Pnma LaYO3(100) on Im-3m Fe(100) by r2SCAN+rVV10 (remark: this method missed its lab check) -> ion-clamped dielectric constant of the film perpendicular to its plane 4.32
Si3N4 (0001) [P63/m]/WSi2 (110) [I4/mmm] by r2SCAN+rVV10 (remark: this method missed its lab check) -> ion-clamped dielectric constant of the film perpendicular to its plane 4.10